the Si-Si dimer bond cleavage step of silicon etching by aqueous OH⁻ (modeled at SiF-Si in a cage of nine Si atoms cut from Si(100) and capped with H) (1 M etchant, 3 more waters treated explicitly, associative channel) was studied in ωB97M-V/SMD//B3LYP-D4 (remark: this method missed its lab check), where its ΔE$_{elec}$ of the reactant complex vs. separated reactants equals -25.5 kJ/mol, its electronic energy of the first transition structure (Si–O formation accompanied by H transfer) measured from the reactants at infinite separation equals -19.9 kJ/mol, its electronic energy of INT1 (adduct) relative to the isolated reactants equals -103.5 kJ/mol, its electronic energy of TS2 (Si–Si bond cleavage) relative to separated reactants equals -89.3 kJ/mol, its electronic energy of the bond-cleaved second intermediate (new substituent at the center) measured from the reactants at infinite separation equals -104.5 kJ/mol and its electronic energy of the third transition state (hydrogen transfer) with respect to the separated reactants equals -71.6 kJ/mol. Within ωB97M-V/SMD//B3LYP-D4, the aqueous cleavage of the Si-N bond of Si(OH)3-NH2 (a cluster model of silicon nitride) by water (2 further explicit waters, in pure water, associative path) (remark: this method missed its lab check) is found to have a ΔE$_{elec}$ of the reactant complex vs. separated reactants of -49.6 kJ/mol, an electronic energy of the first transition structure (Si–O formation accompanied by 2 H transfers) measured from the reactants at infinite separation of 6.6 kJ/mol, an electronic energy of the adduct intermediate relative to the separated reactants of -78.8 kJ/mol, a TS2 electronic energy (Si-N bond breaks, vs. free reactants) of -58.6 kJ/mol and an electronic energy change from the isolated reactants to the product complex of -87.6 kJ/mol. the aqueous cleavage of the B-O bond of [B(OH)F2-OSiH3]⁻ (a cluster model of borosilicate glass) by HF2⁻ (3 further explicit waters, etchant at 1 mol/L, dissociative path) was studied in ωB97M-V/SMD//B3LYP-D4 (remark: this method missed its lab check; continuum solvation is poor at so high a charge), where its ΔE$_{elec}$ of the reactant complex vs. separated reactants equals -41.3 kJ/mol, its electronic energy of the first transition state relative to the separated reactants (B-O breaks and H transfer) equals 26.0 kJ/mol, its electronic energy of the intermediate relative to the separated reactants (with the bond broken and nothing in its place) equals 28.2 kJ/mol and its electronic energy change from the isolated reactants to the product complex equals -55.9 kJ/mol. Within ωB97M-V/SMD//B3LYP-D4, the aqueous cleavage of the Ga-N bond of GaCl2(H2O)-NH2 (a cluster model of GaN) by acid hydrolysis with H3O⁺ (3 further explicit waters, etchant at 1 mol/L, hydrolysis) (remark: this method missed its lab check; includes the metal's uptake of water; the metal may hold too few waters) is found to have a ΔE$_{elec}$ of the reactant complex vs. separated reactants of -52.3 kJ/mol, an electronic energy of the transition state relative to the separated reactants (Ga-N breaks and H transfer) of -2.0 kJ/mol and an electronic energy change from the isolated reactants to the product complex of -70.4 kJ/mol. Within ωB97M-V/SMD//B3LYP-D4, the aqueous cleavage of the Sn-O bond of Sn(OH)3-OZn(OH)(H2O)2 (a cluster model of an oxide of In, Ga, Zn or Sn, such as IGZO or ITO) by OH⁻ (3 further explicit waters, etchant at 1 mol/L, hydrolysis) (remark: this method missed its lab check; includes the metal's uptake of water; the metal may hold too few waters; forms with a further bridge, which can be much lower, were left out) is found to have a ΔE$_{elec}$ of the reactant complex vs. separated reactants of -214.6 kJ/mol, an electronic activation energy ΔE‡ for breaking the Sn–O bond, referenced to infinitely separated reactants of -154.5 kJ/mol and an electronic energy change from the isolated reactants to the product complex of -187.4 kJ/mol. the aqueous cleavage of the Si-C bond of Si(OH)3-C≡CH (a cluster model of a low-k film, as made or after a plasma) by OH⁻ (1 M etchant, 3 more waters treated explicitly, associative channel) was studied in ωB97M-V/SMD//B3LYP-D4 (remark: this method missed its lab check), where its ΔE$_{elec}$ of the reactant complex vs. separated reactants equals -92.2 kJ/mol, its electronic energy of the first transition structure (Si–O formation accompanied by H transfer) measured from the reactants at infinite separation equals -43.6 kJ/mol, its electronic energy of the adduct intermediate relative to the separated reactants equals -89.0 kJ/mol, its electronic energy of TS2 (Si-C bond cleavage and H transfer) relative to the separated reactants equals -63.0 kJ/mol and its electronic energy change from the isolated reactants to the product complex equals -137.2 kJ/mol. Within ωB97M-V/SMD//B3LYP-D4, aqueous Si-O scission with F⁻ as the etching species (Si(OSiH$_{3}$)(OH)$_{2}$-OH cluster for SiO$_{2}$) (1 M etchant, 3 more waters treated explicitly, associative channel) (remark: this method missed its lab check) is found to have a ΔE$_{elec}$ of the reactant complex vs. separated reactants of -64.5 kJ/mol, an electronic energy change from the separated reactants to the first transition state (forming the Si-F bond) of -33.9 kJ/mol, an electronic energy of the adduct intermediate relative to the separated reactants of -61.2 kJ/mol, an electronic energy of TS2 (Si–O bond cleavage and 2 H transfers) relative to separated reactants of -0.4 kJ/mol and an electronic energy change from the isolated reactants to the product complex of -51.6 kJ/mol. aqueous-phase HF attack cleaving the Si–O linkage of a Si(OH)$_{3}$-OB(OH)$_{2}$ cluster representing borosilicate glass (1 M etchant, 3 more waters treated explicitly, associative channel) was studied in ωB97M-V/SMD//B3LYP-D4 (remark: this method missed its lab check), where its ΔE$_{elec}$ of the reactant complex vs. separated reactants equals -42.0 kJ/mol, its electronic energy change from the separated reactants to the first transition state (forming the Si-F bond) equals -9.4 kJ/mol, its electronic energy of INT1 (adduct) relative to the isolated reactants equals -45.9 kJ/mol, its electronic energy of TS2 (H transfer) relative to the separated reactants equals -33.2 kJ/mol, its INT2 (adduct) electronic energy relative to infinitely separated reactants equals -39.7 kJ/mol and its ΔE$_{el}$ of the Si–O bond-breaking transition state TS3 vs. separated reactants equals -36.3 kJ/mol. Within ωB97M-V/SMD//B3LYP-D4, the attack of aqueous F⁻, accompanied by NH$_{4}$⁺, on SiGe (modeled by the GeH$_{2}$(SiH$_{3}$)-SiH$_{3}$ cluster) with rupture of the Ge–Si bond (microsolvated by 3 additional H2O, c(preassociated etchant) = 1 mol/L, direct path without an adduct) (remark: this method missed its lab check) is found to have a ΔE$_{elec}$ of the reactant complex vs. separated reactants of -23.0 kJ/mol, an electronic energy of the first transition state relative to the separated reactants (Ge-F forms, Ge-O forms and Ge-Si breaks) of 118.7 kJ/mol, an electronic energy change from the separated reactants to the intermediate in which the bond is broken and the central atom bears a new group of 114.0 kJ/mol, an electronic energy of TS2 (H transfer) relative to the separated reactants of 125.1 kJ/mol and an electronic energy change from the isolated reactants to the product complex of 1.3 kJ/mol. Within ωB97M-V/SMD//B3LYP-D4, the Si-Sn oxidation reaction of SiH$_{3}$-SnH$_{3}$ (a molecular model of SiGeSn) with aqueous peroxyacetic acid (oxidation in a single elementary step, 1 molar etchant, 3 more waters included explicitly) (remark: this method missed its lab check) is found to have a ΔE$_{elec}$ of the reactant complex vs. separated reactants of -26.0 kJ/mol, an electronic energy of the transition state relative to the separated reactants (Si-O forms, Sn-O forms, Si-Sn breaks, O-O breaks and 2 H transfers) of 55.5 kJ/mol and an electronic energy change from the isolated reactants to the product complex of -463.8 kJ/mol. Within ωB97M-V/SMD//B3LYP-D4, aqueous-phase Si–O bond scission in the SiO$_{2}$ cluster model Si(OH)$_{3}$-OSi(OH)$_{3}$ by HF in the presence of H$_{3}$PO$_{4}$ (extra explicit H2O: 3, etchant: 1 mol/L, preassociated, mechanism: associative) (remark: this method missed its lab check) is found to have a ΔE$_{elec}$ of the reactant complex vs. separated reactants of -62.6 kJ/mol, an electronic energy of the first transition structure (Si–F formation accompanied by H transfer) measured from the reactants at infinite separation of -25.6 kJ/mol, an electronic energy of INT1 (adduct) relative to the isolated reactants of -48.1 kJ/mol, an electronic energy of TS2 (H transfer) relative to the separated reactants of -43.4 kJ/mol, an INT2 (adduct) electronic energy relative to infinitely separated reactants of -51.7 kJ/mol and a ΔE$_{el}$ of the Si–O bond-breaking transition state TS3 vs. separated reactants of -42.3 kJ/mol. Within ωB97M-V/SMD//B3LYP-D4, the Si–H oxidation reaction between SiHF$_{2}$-H and H$_{2}$O$_{2}$ in water (stepwise oxidative pathway, 1 M etchant, 3 added explicit waters) (remark: this method missed its lab check) is found to have a ΔE$_{elec}$ of the reactant complex vs. separated reactants of -26.0 kJ/mol, an electronic energy of the first transition structure (Si–O formation accompanied by H transfer) measured from the reactants at infinite separation of -8.9 kJ/mol, an electronic energy of the adduct intermediate relative to the separated reactants of -19.5 kJ/mol, an electronic energy of the second transition state relative to the separated reactants (Si-O forms, H-O forms, Si-H breaks, O-O breaks and H transfer) of 39.4 kJ/mol and an electronic energy change from the isolated reactants to the product complex of -489.4 kJ/mol. Within ωB97M-V/SMD//B3LYP-D4, Si(OH)F-Si bond hydrolysis on model Si(100) (edge of a Si10 cage, H caps, water as reactant and solvent) (extra explicit H2O: 3, medium: pure water, mechanism: direct with no adduct) (remark: this method missed its lab check) is found to have a ΔE$_{elec}$ of the reactant complex vs. separated reactants of -39.5 kJ/mol, an electronic energy of the first transition state relative to the separated reactants (Si-O forms, Si-Si breaks and 2 H transfers) of 26.1 kJ/mol, an electronic energy change from the separated reactants to the intermediate in which the bond is broken and the central atom bears a new group of 3.8 kJ/mol, a second-step (2 H transfers) transition-state electronic energy relative to the reactants at infinite separation of 19.3 kJ/mol and an electronic energy change from the isolated reactants to the product complex of -126.1 kJ/mol. Within ωB97M-V/SMD//B3LYP-D4, the Ge(GeH$_{3}$)$_{2}$(OH)-GeH$_{3}$ + HO$_{2}$⁻ reaction (aqueous Ge-Ge oxidation, cluster model of Ge) (oxidation in a single elementary step, 1 molar etchant, 3 more waters included explicitly) (remark: this method missed its lab check) is found to have a ΔE$_{elec}$ of the reactant complex vs. separated reactants of -47.3 kJ/mol, an electronic energy of the transition state relative to the separated reactants (2 Ge-O bonds form, Ge-Ge breaks, O-O breaks and H transfer) of 23.7 kJ/mol and an electronic energy change from the isolated reactants to the product complex of -408.7 kJ/mol. the aqueous oxidation of the Si-Ge bond of SiH3-GeH3 (a cluster model of SiGe) by peracetic acid (3 further explicit waters, etchant at 1 mol/L, one-step oxidation) was studied in ωB97M-V/SMD//B3LYP-D4 (remark: this method missed its lab check), where its ΔE$_{elec}$ of the reactant complex vs. separated reactants equals -27.8 kJ/mol, its electronic energy of the transition state relative to the separated reactants (Si-O forms, Ge-O forms, Si-Ge breaks, O-O breaks and H transfer) equals 66.6 kJ/mol and its electronic energy change from the isolated reactants to the product complex equals -466.4 kJ/mol. Within ωB97M-V/SMD//B3LYP-D4, the aqueous Si–Ge oxidation reaction between HOCl and the Si(GeH$_{3}$)(OH)$_{2}$–GeH$_{3}$ molecular cluster model of SiGe (stepwise oxidative pathway, 1 M etchant, 3 added explicit waters) (remark: this method missed its lab check) is found to have a ΔE$_{elec}$ of the reactant complex vs. separated reactants of -39.5 kJ/mol, an electronic energy of the first transition structure (Si–O formation accompanied by H transfer) measured from the reactants at infinite separation of 9.8 kJ/mol, an electronic energy of the adduct intermediate relative to the separated reactants of 6.1 kJ/mol, an electronic energy of the second transition state relative to the separated reactants (Ge-O forms, Si-Ge breaks and O-Cl breaks) of 22.2 kJ/mol and an electronic energy change from the isolated reactants to the product complex of -464.6 kJ/mol. the aqueous cleavage of the Ge-Si bond of Ge(OSiH3)2(SiH3)-SiH3 (a cluster model of SiGe under its native oxide) by water (3 further explicit waters, in pure water, direct path with no adduct) was studied in ωB97M-V/SMD//B3LYP-D4 (remark: this method missed its lab check), where its ΔE$_{elec}$ of the reactant complex vs. separated reactants equals -33.5 kJ/mol, its electronic energy of the first transition state relative to the separated reactants (Ge-O forms, Ge-Si breaks and H transfer) equals 103.9 kJ/mol, its electronic energy change from the separated reactants to the intermediate in which the bond is broken and the central atom bears a new group equals 109.9 kJ/mol, its second-step (2 H transfers) transition-state electronic energy relative to the reactants at infinite separation equals 117.0 kJ/mol and its electronic energy change from the isolated reactants to the product complex equals -54.2 kJ/mol. Within ωB97M-V/SMD//B3LYP-D4, the aqueous cleavage of the Ta-N bond of TaO(OH)2-NHTaO(OH)2 (a cluster model of the oxidised surface of a nitride of Ta) by F⁻ (3 further explicit waters, etchant at 1 mol/L, a path on which the metal first binds the new group) (remark: this method missed its lab check; includes the metal's uptake of water; the metal may hold too few waters; forms with a further bridge, which can be much lower, were left out) is found to have a ΔE$_{elec}$ of the reactant complex vs. separated reactants of -170.5 kJ/mol, an electronic energy of the first transition structure (Ta–F formation accompanied by H transfer) measured from the reactants at infinite separation of -162.7 kJ/mol, an electronic energy of the pre-cleavage intermediate bearing a new non-water ligand on the metal, referenced to the free reactants of -238.4 kJ/mol, a TS2 electronic energy (Ta-N bond breaks, vs. free reactants) of -188.6 kJ/mol and an electronic energy change from the isolated reactants to the product complex of -253.6 kJ/mol. Within ωB97M-V/SMD//B3LYP-D4, the NbO(OH)₂-NHNbO(OH)₂ + OH⁻ reaction in water (Nb–N cleavage, cluster model of an oxidized Nb nitride surface) (reactants plus 3 explicit H2O, etchant conc. 1 M, hydrolysis route) (remark: this method missed its lab check; includes the metal's uptake of water; the metal may hold too few waters; forms with a further bridge, which can be much lower, were left out) is found to have a ΔE$_{elec}$ of the reactant complex vs. separated reactants of -223.2 kJ/mol, an electronic activation energy ΔE‡ for breaking the Nb–N bond, referenced to infinitely separated reactants of -158.9 kJ/mol and an electronic energy change from the isolated reactants to the product complex of -250.7 kJ/mol. the aqueous cleavage of the Si-O bond of Si(OH)3-OSiH3 (a cluster model of SiO2) by water (no further explicit waters, etchant at 1 mol/L, associative path) was studied in ωB97M-V/SMD//B3LYP-D4 (remark: this method missed its lab check), where its ΔE$_{elec}$ of the reactant complex vs. separated reactants equals -21.6 kJ/mol, its electronic energy change from the separated reactants to the first transition state (forming the Si-O bond) equals 56.9 kJ/mol, its electronic energy of the adduct intermediate relative to the separated reactants equals 53.9 kJ/mol, its electronic energy of TS2 (Si-O bond cleavage and H transfer) relative to the separated reactants equals 110.6 kJ/mol and its electronic energy change from the isolated reactants to the product complex equals -0.8 kJ/mol. the aqueous cleavage of the Si-O bond of Si(OSiH3)2(OH)-OSiH3 (a cluster model of SiO2) by two HF (3 further explicit waters, etchant at 1 mol/L, its parts already together, associative path) was studied in ωB97M-V/SMD//B3LYP-D4 (remark: this method missed its lab check), where its ΔE$_{elec}$ of the reactant complex vs. separated reactants equals -32.1 kJ/mol, its electronic energy change from the separated reactants to the first transition state (forming the Si-F bond) equals -14.3 kJ/mol, its electronic energy of INT1 (adduct) relative to the isolated reactants equals -28.4 kJ/mol, its electronic energy of TS2 (H transfer) relative to the separated reactants equals -23.5 kJ/mol, its INT2 (adduct) electronic energy relative to infinitely separated reactants equals -29.6 kJ/mol and its ΔE$_{el}$ of the Si–O bond-breaking transition state TS3 vs. separated reactants equals -28.4 kJ/mol. Within ωB97M-V/SMD//B3LYP-D4, the oxidation in water of the germanium–hydrogen bond of GeH(GeH$_{3}$)$_{2}$-H, a cluster representing germanium, by H$_{2}$O$_{2}$ (oxidation in a single elementary step, 1 molar etchant, 2 more waters included explicitly) (remark: this method missed its lab check) is found to have a ΔE$_{elec}$ of the reactant complex vs. separated reactants of -24.8 kJ/mol and an electronic energy change from the isolated reactants to the product complex of -397.0 kJ/mol. Within ωB97M-V/SMD//B3LYP-D4, the aqueous cleavage of the Si-O bond of Si(CH3)(OH)2-OSiH3 (a cluster model of a low-k organosilicate) by water (helped by H2PO4⁻) (1 M etchant, 3 more waters treated explicitly, associative channel) (remark: this method missed its lab check) is found to have a ΔE$_{elec}$ of the reactant complex vs. separated reactants of -44.7 kJ/mol, an electronic energy of the first transition structure (Si–O formation accompanied by H transfer) measured from the reactants at infinite separation of 14.1 kJ/mol, an electronic energy of the adduct intermediate relative to the separated reactants of 17.8 kJ/mol, an electronic energy of TS2 (Si-O bond cleavage and H transfer) relative to the separated reactants of 25.3 kJ/mol and an electronic energy change from the isolated reactants to the product complex of -31.5 kJ/mol. Within ωB97M-V/SMD//B3LYP-D4, the aqueous cleavage of the Si-Si bond of SiH3-SiH3 (a cluster model of silicon) by two HF (microsolvated by 3 additional H2O, c(preassociated etchant) = 1 mol/L, direct path without an adduct) (remark: this method missed its lab check) is found to have a ΔE$_{elec}$ of the reactant complex vs. separated reactants of -16.2 kJ/mol, an electronic energy of the transition state relative to the separated reactants (Si-F forms, Si-Si breaks and 5 H transfers) of 72.6 kJ/mol and an electronic energy change from the isolated reactants to the product complex of -107.6 kJ/mol. Within ωB97M-V/SMD//B3LYP-D4, the aqueous cleavage of the Si-Br bond of SiH2(SiH3)-Br (a cluster model of silicon after a halogen's etch) by F⁻ (3 further explicit waters, etchant at 1 mol/L, associative path) (remark: this method missed its lab check) is found to have a ΔE$_{elec}$ of the reactant complex vs. separated reactants of -24.6 kJ/mol, an electronic energy of the adduct intermediate relative to the separated reactants of -98.9 kJ/mol and an electronic energy change from the isolated reactants to the product complex of -118.2 kJ/mol. the reaction of MoO$_{2}$(OH)–OMoO$_{2}$OH (model compound for MoO$_{3}$) with HF and the H$_{3}$O⁺ ion that cleaves the Mo–O linkage in water (pathway with the new ligand coordinating to the metal first, 3 additional explicit waters, preformed etchant complex at 1 mol/L) was studied in ωB97M-V/SMD//B3LYP-D4 (remark: this method missed its lab check; includes the metal's uptake of water; the metal may hold too few waters; forms with a further bridge, which can be much lower, were left out), where its ΔE$_{elec}$ of the reactant complex vs. separated reactants equals -43.9 kJ/mol, its electronic energy of the first transition structure (Mo–F formation accompanied by H transfer) measured from the reactants at infinite separation equals -45.8 kJ/mol, its electronic energy change from the separated reactants to the first intermediate (metal bearing a new group other than water, bond still intact) equals -82.7 kJ/mol, its electronic energy of TS2 (H transfer) relative to the separated reactants equals -69.9 kJ/mol, its electronic energy ΔE of intermediate 2 measured from the isolated reactants, with the bond retained and a new non-aqua ligand on the metal equals -74.0 kJ/mol and its ΔE$_{el}$ of the Mo–O bond-breaking transition state TS3 vs. separated reactants equals -51.0 kJ/mol. Within ωB97M-V/SMD//B3LYP-D4, the aqueous-phase oxidation of GeH$_{2}$(SiH$_{3}$)-SiH$_{3}$ (a cluster representing SiGe) at the Ge-Si bond by the HO$_{2}$⁻ ion (1 further explicit water, etchant at 1 mol/L, multistep oxidation) (remark: this method missed its lab check; with so few waters the separated reactants lie too high, so the etchant seems too reactive) is found to have a ΔE$_{elec}$ of the reactant complex vs. separated reactants of -16.3 kJ/mol, an electronic energy change from the separated reactants to the first transition state (forming the Si-O bond) of -14.9 kJ/mol, an electronic energy of the intermediate relative to the separated reactants (with the bond whole) of -47.1 kJ/mol, an electronic energy of the second transition state relative to the separated reactants (Ge-O forms, Ge-Si breaks and O-O breaks) of -12.1 kJ/mol and an electronic energy change from the isolated reactants to the product complex of -472.1 kJ/mol. the Ge-Sn oxidation reaction of Ge(OH)$_{3}$-SnH$_{3}$ (a molecular model of GeSn) with aqueous peroxyacetic acid (stepwise oxidative pathway, 1 M etchant, 3 added explicit waters) was studied in ωB97M-V/SMD//B3LYP-D4 (remark: this method missed its lab check), where its ΔE$_{elec}$ of the reactant complex vs. separated reactants equals -43.4 kJ/mol, its electronic energy of the first transition state relative to the separated reactants (Sn-O forms and Ge-Sn breaks) equals 28.2 kJ/mol, its electronic energy of the intermediate relative to the separated reactants (with the bond broken and nothing in its place) equals 2.9 kJ/mol, its electronic energy of the second transition state relative to the separated reactants (Ge-O forms, O-O breaks and H transfer) equals 41.8 kJ/mol and its electronic energy change from the isolated reactants to the product complex equals -417.5 kJ/mol. the wet-etch reaction in which HF in water breaks the Si-Si bond of silicon modeled as a SiH$_{2}$(SiH$_{3}$)-SiH$_{3}$ cluster (no further explicit waters, etchant at 1 mol/L, direct path with no adduct) was studied in ωB97M-V/SMD//B3LYP-D4 (remark: this method missed its lab check), where its ΔE$_{elec}$ of the reactant complex vs. separated reactants equals -5.5 kJ/mol, its electronic energy of the transition state relative to the separated reactants (Si-F forms, Si-Si breaks and H transfer) equals 160.3 kJ/mol and its electronic energy change from the isolated reactants to the product complex equals -108.6 kJ/mol. Within ωB97M-V/SMD//B3LYP-D4, the wet-etch step in which aqueous OH⁻ breaks the Ga-O bond of the Ga$_{2}$O$_{3}$ cluster model Ga(OH)F(H$_{2}$O)-OGa(OH)$_{2}$(H$_{2}$O) (1 M etchant, +3 explicit H2O, hydrolytic cleavage) (remark: this method missed its lab check; includes the metal's uptake of water; the metal may hold too few waters; forms with a further bridge, which can be much lower, were left out) is found to have a ΔE$_{elec}$ of the reactant complex vs. separated reactants of -152.2 kJ/mol, an electronic activation energy ΔE‡ for breaking the Ga–O bond, referenced to infinitely separated reactants of -129.9 kJ/mol and an electronic energy change from the isolated reactants to the product complex of -137.5 kJ/mol. Within ωB97M-V/SMD//B3LYP-D4, silicon nitride Si-N scission by OH⁻ with N(CH$_{3}$)$_{4}$⁺ (aqueous, cluster model Si(NH$_{2}$)$_{3}$-NH$_{2}$) (extra explicit H2O: 3, etchant: 1 mol/L, preassociated, mechanism: associative) (remark: this method missed its lab check) is found to have a ΔE$_{elec}$ of the reactant complex vs. separated reactants of -40.4 kJ/mol, an electronic energy change from the separated reactants to the first transition state (forming the Si-O bond) of 5.5 kJ/mol, an electronic energy of INT1 (adduct) relative to the isolated reactants of -37.0 kJ/mol, an electronic energy of TS2 (H transfer) relative to the separated reactants of -33.0 kJ/mol, an INT2 (adduct) electronic energy relative to infinitely separated reactants of -57.0 kJ/mol and a ΔE$_{el}$ of the Si–N bond-breaking transition state TS3 vs. separated reactants of -54.8 kJ/mol. the reaction of F⁻ with the SiH(SiH$_{3}$)$_{2}$–Cl cluster model of halogen-etched Si that breaks the Si–Cl bond in water (1 M etchant, 3 more waters treated explicitly, associative channel) was studied in ωB97M-V/SMD//B3LYP-D4 (remark: this method missed its lab check), where its ΔE$_{elec}$ of the reactant complex vs. separated reactants equals -30.8 kJ/mol, its electronic energy of the adduct intermediate relative to the separated reactants equals -98.3 kJ/mol and its electronic energy change from the isolated reactants to the product complex equals -106.3 kJ/mol.